{"formula": "the reaction HCOOH* → CHOH* + O* on Ir(111) precovered with 3.1 acac per nm²", "case": "1.61 nm² cell, acac: acetylacetonate", "xc": "r2SCAN+rVV10//rev-vdW-DF2", "remark": "not checked against measurements; the layer rearranges into a lower form than its reference; the layer has a lower arrangement that the search missed; the search may have missed a lower arrangement of the layer", "ΔE_rxn (species adsorbed separately) [eV]": 0.96}
{"formula": "clean Ta(110)", "case": "surface Ta atom (bonded to 10 Ta, and to O of the adsorbate; 0.1 Å above the adsorbate-free surface's top heavy atom; one of 4 alike) beside reacted O2 (split into 2 × O (on Ta)), surface coverage 0.81 nm⁻²", "xc": "PBEsol ΔSCF on r2SCAN+rVV10 geometries", "remark": "other products may be lower", "Ta 4f7/2 core-level binding energy relative to E_F (calibrated against one experimental peak) [eV]": 22.27, "XPS chemical shift of Ta 4f7/2 from the substrate component [eV]": 0.71}
{"formula": "a-In–Ga–Zn–O with cation ratio In:Ga:Zn = 10:1:1", "case": "Zn atom (bonded to 5 O; 2.63 Å from the defect) at an O vacancy holding one H (charge -1; as H on metal; the missing O was bonded to 4 In; nearest metals In at 2.0 Å, In at 2.4 Å, Zn at 2.6 Å, In at 2.8 Å and In at 2.8 Å)", "xc": "DFT-r2SCAN", "remark": "not checked against measurements; a learned potential made the glass; it may ionize in a larger cell; metals trap two of the electrons, and in HSE06 such forms are almost never as stable as charge +1; includes a lasting rearrangement of the glass; without the cell's charged background, about 0.2 eV higher per unit of positive charge; with the core hole its sign may differ", "initial-state Zn 1s binding energy relative to the average for zinc in the defect-free film [eV]": 0.11, "initial-state contribution to the Zn 1s binding energy shift, referenced to the same atom with no defect present [eV]": 0.12}
{"formula": "the reaction Si3H8* → SiH3SiH2SiH2* + H* on Si-terminated TaSi2(10-12) precovered with 3.9 N(CH3)2 per nm²", "case": "1.53 nm² cell", "xc": "rev-vdW-DF2", "remark": "the surface itself rearranges; the layer rearranges into a higher form than its reference, and a lower one may exist", "transition-state Si–H bond length for the bond being broken [angstrom]": 1.95, "modulus of the imaginary harmonic frequency of the transition structure on a rigid slab [cm⁻¹]": 420, "q_ads(TS), net Bader charge [e]": -1.19, "zero-point energy correction to the forward activation energy [eV]": -0.09}
{"formula": "Ti5Si3", "sg": "P63/mcm", "case": "Mg migration by the interstitial mechanism", "xc": "DFT-r2SCAN", "magnetic moment of the magnesium atom in the minimum-energy configuration [μB]": 0, "ΔV_rel (ground state) [Å^3]": 17.5, "shortest Mg–Ti interatomic distance in the most stable configuration [angstrom]": 2.55, "shortest Mg–Si interatomic distance in the most stable configuration [angstrom]": 3.13}
{"formula": "an extra Br atom in amorphous Ta36Si14N50", "case": "mean over cells, most stable site half filled in equilibrium with ideal Br2 gas", "xc": "DFT-r2SCAN", "remark": "not checked against measurements; a most stable site has a host atom moved to another place, and a lower one may have been missed; the glass itself settled at a site, which makes this unsure; a learned potential made the glass", "common logarithm of the gas pressure p (bar) at 25 °C": 11.6, "common logarithm of the gas pressure p (bar) at 100 °C": 11.2, "common logarithm of the gas pressure p (bar) at 400 °C": 10.3}
{"formula": "Ge(110) with one H on every top Ge atom after H→Cl exchange of 4.4 per nm²", "case": "1.36 nm² surface cell", "xc": "r2SCAN+rVV10", "number of back bonds broken in the simulation cell": 0}
{"formula": "zircon-type ZrSiO4", "case": "H_i-Al_Si pair, most stable geometry for each charge state", "xc": "DFT-HSE06", "remark": "not checked against measurements", "hydrostatic strain-induced shift in formation energy for charge state q = 0 at ΔV/V = -1.5% [meV]": 118, "hydrostatic strain-induced shift in formation energy for charge state q = 0 at ΔV/V = +1.5% [meV]": -117, "ΔE_form (-2% biaxial strain, (001) plane, q = 0) [meV]": 128, "ΔE_form (+2% biaxial strain, (001) plane, q = 0) [meV]": -95, "E_form(ε = -1%) − E_form(ε = 0), uniaxial σ ∥ [100], q = 0, lowest-energy orientation [meV]": -4, "E_form(ε = +1%) − E_form(ε = 0), uniaxial σ ∥ [100], q = 0, lowest-energy orientation [meV]": -58}
{"formula": "clean Cu(111)", "case": "surface Cu atom (bonded to H and 9 Cu; level with the adsorbate-free surface's top heavy atom; one of 2 alike) beside the adsorbed product of the step AlHMe2 → AlMe2* + H*, surface coverage 1.14 nm⁻²", "xc": "PBEsol ΔSCF on r2SCAN+rVV10 geometries", "remark": "its lab check passed, but had no case like this; the product may have lower forms", "Cu 2p3/2 core-level binding energy relative to E_F (calibrated against one experimental peak) [eV]": 932.70, "XPS chemical shift of Cu 2p3/2 from the substrate component [eV]": -0.11}
{"formula": "β-ZrF4(100) slab", "case": "ligand transfer F* + TiCl4 → Cl* + TiFCl3, which hands Cl to a top Zr atom (originally bonded to 6 F; already with 2 Cl in place of as many F), 1.54 nm² surface cell", "xc": "r2SCAN+rVV10", "remark": "this method missed its lab check on barriers; a higher saddle may lie on the way; other bonds change too; the barrier may be largely the molecule's release from another site; the saddle may be that of another motion", "E_a from the adsorbed state [eV]": 0.36, "E_TS − E_separated reactants [eV]": -0.49, "activation energy of the reverse reaction, measured from an intermediate [eV]": 0.45, "overall activation barrier including product desorption (maximum energy increase from any state to a subsequent one) [eV]": 1.15}
{"formula": "clean Co(0001)", "case": "surface Co atom (bonded to 9 Co, and to C of the adsorbate; level with the adsorbate-free surface's top heavy atom; one of 3 alike) beside the adsorbed product of the step AlMe3 → AlMe2* + Me*, surface coverage 1.19 nm⁻²", "xc": "r2SCAN ΔSCF on r2SCAN+rVV10 geometries", "remark": "its lab check passed, but had no case like this; its calibration, in a metal, may not carry over; the product may have lower forms; about the mean of a spin-split line", "Co 2p3/2 core-level binding energy relative to E_F (calibrated against one experimental peak) [eV]": 778.34}
{"formula": "rutile SnO2", "sg": "P42/mnm", "case": "Al on Sn's site next to Ga on Sn's site, charge -1, spin 1/2, about Cs symmetry, nucleus: Sn with 6 O at 2.05 to 2.09 Å, 4.79 Å from the atom with the most spin, mean of 2 alike", "xc": "DFT-HSE06", "remark": "the isotropic part lacks core polarization", "isotropic ¹¹⁹Sn hyperfine coupling constant A_iso [MHz]": 9.20, "anisotropic ¹¹⁹Sn hyperfine coupling constant b (A∥ = a + 2b) [MHz]": -0.77}
{"formula": "monoclinic InGaZnO4", "sg": "P2/m", "case": "F_i-Si_Ga pair, ordered cation arrangement, net magnetization 1 μB (q = +1), 0 μB (q = 0), local-minimum rather than ground-state structure for q = 0", "xc": "HSE06 + one-dimensional multiphonon theory", "remark": "the same atoms are lower as another defect; one vibration describes it poorly; from an extrapolated curve; such values missed their lab check badly, and real capture can be far faster", "σ_p(T = 300 K) for direct multiphonon capture of a hole at a defect of charge 0 [cm²]": 1.1e-15, "σ_p(T = 150 K) for direct multiphonon capture of a hole at a defect of charge 0 [cm²]": 2.1e-16, "σ_p(T = 450 K) for direct multiphonon capture of a hole at a defect of charge 0 [cm²]": 2.2e-15, "direct multiphonon rate coefficient for hole capture at room temperature into the defect with initial charge q = 0 [cm³/s]": 8.6e-09, "E_a(σ_p) near 300 K, q = 0 before capture [eV]": 0.05}
{"formula": "alpha-Al2O3", "case": "Va_Al-Cl_O pair, most stable geometry for each charge state", "xc": "DFT-HSE06", "remark": "the spin is unsure; not checked against measurements", "hydrostatic strain-induced shift in formation energy for charge state q = 0 at ΔV/V = -1.5% [meV]": 205, "hydrostatic strain-induced shift in formation energy for charge state q = 0 at ΔV/V = +1.5% [meV]": -216, "ΔE_form (-2% biaxial strain, (001) plane, q = 0) [meV]": 431, "ΔE_form (+2% biaxial strain, (001) plane, q = 0) [meV]": -537, "E_form(ε = -1%) − E_form(ε = 0), uniaxial σ ∥ [100], q = 0, lowest-energy orientation [meV]": -24, "E_form(ε = +1%) − E_form(ε = 0), uniaxial σ ∥ [100], q = 0, lowest-energy orientation [meV]": -175}
{"formula": "reaction ZrBr4(g) + 13/3 [Al(CH3)2Cl]2(g) → ZrAl3(s) + 13/3 Al(CH3)Cl2(g) + 4/3 AlBr3(g) + 13 CH3(g)", "xc": "rev-vdW-DF2", "remark": "this method missed its lab check, putting depositions too far uphill", "reaction energy (electronic) [eV]": 29.21, "Gibbs free energy change at 200 °C for gaseous reactants and products each at 1 bar [eV]": 18.44, "Gibbs free energy change at 300 °C for gaseous reactants and products each at 1 bar [eV]": 16.50, "Gibbs free energy change at 400 °C for gaseous reactants and products each at 1 bar [eV]": 14.58}
{"formula": "cubic GaAs", "sg": "F-43m", "case": "Ni interstitial at the perfect screw dislocation, Burgers vector 1/2⟨110⟩, line along ⟨110⟩, core structure: glide set, reconstructed with a double period, one defect per 16.0 Å of line", "xc": "DFT-r2SCAN", "nearest-neighbour distance of Ni in the bulk, charge state 0 [angstrom]": 2.39, "Löwdin partial charge of Ni in the bulk for the 0 charge state [e]": 0.48, "relaxation volume in the bulk, charge state 0 [Å^3]": 7.4}
{"formula": "Si-I", "case": "S_Si-Pt_Si pair, charge +1, spin 1/2, about C1 symmetry, nucleus: Si with 4 Si at 2.35 to 2.37 Å, 5.97 Å from the atom with the most spin", "xc": "DFT-HSE06", "site spin magnetisation (Voronoi-cell integration) [electrons]": 0.025, "s-orbital spin population in the atom's PAW sphere [electrons]": 0.002, "N_p↑ − N_p↓ in the atom's PAW sphere [electrons]": 0.009, "d-projected spin magnetization within the atom's PAW sphere [electrons]": 0.001}
{"formula": "reaction SiH3CH3* → CH3* + SiH3* on Ni-terminated δ-Ni2Si(100) (axes b < a < c) precovered with 5.7 Cl per nm²", "case": "surface cell area 1.05 nm²", "xc": "optB88-vdW//rev-vdW-DF2", "remark": "not checked against measurements", "ΔE_rxn (species adsorbed separately) [eV]": 0.20}
{"formula": "As vacancy with added NH near the interface of Al2O3 on cation-terminated In0.5Ga0.5As(001)", "case": "2.0 Å beneath interface 1 in In0.5Ga0.5As, upper cation-terminated (001) In0.5Ga0.5As–Al2O3 interface", "xc": "DFT-HSE06", "remark": "one site in one model; includes a wider rearrangement of the stack; not checked against measurements", "binding energy with respect to a gas-phase NH radical, positive when bound, with charge q = +1 before and after [eV]": 4.70, "binding energy with respect to a gas-phase NH radical, positive when bound, with charge q = 0 before and after [eV]": 4.13, "binding energy with respect to a gas-phase NH radical, positive when bound, with charge q = -1 before and after [eV]": 3.88, "binding energy (positive if bound) relative to a free NH radical, Fermi level at the VBM of In0.5Ga0.5As [eV]": 4.70, "energy to remove the bound NH as a free radical, with E_F at mid-gap of In0.5Ga0.5As [eV]": 4.70, "binding energy relative to the gas-phase NH radical (positive when bound), Fermi energy at the CBM of In0.5Ga0.5As [eV]": 4.70}
{"formula": "amorphous Ga-Zn oxide (Ga:Zn = 5:1)", "case": "Ga atom (bonded to 4 O at 1.81 to 1.90 Å) (the higher in coupling of 2 such), defect-free, quenched sample 7", "xc": "DFT-r2SCAN", "remark": "such values missed their lab check; a learned potential made the glass", "⁷¹Ga quadrupole coupling constant (C_Q) [MHz]": 18.6, "EFG asymmetry parameter η": 0.65}
{"formula": "gaseous PtOF2", "case": "name: difluorooxoplatinum", "xc": "binary-encounter-Bethe (BEB) theory on G0W0 levels//ωB97X-D3(BJ)", "remark": "not checked against measurements", "total ionization cross section at an incident electron energy of 100 eV [Å²]": 9.29, "total ionization cross section at an incident electron energy of 200 eV [Å²]": 8.25, "total ionization cross section at an incident electron energy of 500 eV [Å²]": 5.33, "total ionization cross section at an incident electron energy of 1000 eV [Å²]": 3.37}
{"formula": "Si dangling bond (backed by two Si and one O) with added O near the interface of HfSiO4 on Si(001)", "case": "0.6 Å into the silicon from its lower (001) interface with HfSiO4 (interface 2)", "xc": "DFT-HSE06", "remark": "one site in one model; the passivant also bonds to other atoms", "integrated spin density in charge state -1 [μB]": 0.00, "nearest-neighbor distance of the O atom, to Si, charge state -1 [angstrom]": 1.637, "IAO partial charge on O (charge state -1) [e]": -0.89}
{"formula": "gas-phase reaction Hf(NEt2)(OMe)3 → Hf(OMe)3 + NEt2", "xc": "PBE0-D3(BJ)", "remark": "not checked against measurements", "ΔS of reaction at T = 298 K and p = 1 bar [J/(mol K)]": 193}
{"formula": "hydroxylated monoclinic ZrO2(-111), with 4.5 bridging OH per nm²", "case": "Cl atom (in Cl2Hf; bonded to Hf) of the adsorbed product of the step O-H* + O-HfCl3* → (O)2HfCl2* + HCl (earlier: HfCl4 binds at O-H and loses Cl as HCl), coverage 0.75 per nm²", "xc": "r2SCAN ΔSCF on r2SCAN+rVV10 geometries", "remark": "not checked against measurements; the product may have lower forms", "E_B(Cl 2p3/2) − E_B(Cl 2p3/2, Cl bonded to Hf in HfCl4 gas) [eV]": -3.37, "initial-state contribution to the Cl 2p3/2 core-level shift relative to Cl bonded to Hf in gas-phase HfCl4 [eV]": -2.43, "final-state contribution to the Cl 2p3/2 core-level shift relative to Cl bonded to Hf in gas-phase HfCl4 [eV]": -0.94}